{"compound": "the reaction Ru(dmpd)2* → Ru(dmpd)* + dmpd* on Ru(0001)", "system": "dmpd: 2,4-dimethylpentadienyl", "method": "harmonic transition-state theory on r²SCAN+rVV10//rev-vdW-DF2", "remark": "the same calculation in rev-vdW-DF2 missed its lab check on barriers; the path may rise further; only an estimate, as no saddle converged", "log10 of the forward rate coefficient in s⁻¹ at 200 °C": 9.7, "log10 of the forward rate coefficient in s⁻¹ at 300 °C": 10.1, "log10 of the forward rate coefficient in s⁻¹ at 400 °C": 10.4, "log₁₀(k_−1/s⁻¹), reverse step, per site with θ = 1 for each reacting adsorbate, T = 300 °C": -19.8}
{"compound": "the reaction CH2CCHC* → CH2C* + CHC* on Al-terminated Ni2Al3(10-11)", "method": "rev-vdW-DF2", "transition-state C–C bond length for the bond being broken [Å]": 2.16, "abs(ν_imag) at the TS, rigid slab [cm⁻¹]": 251, "Bader charge on the adsorbate in the transition state (net) [e]": -4.40, "zero-point energy correction to the forward activation energy [eV]": -0.09}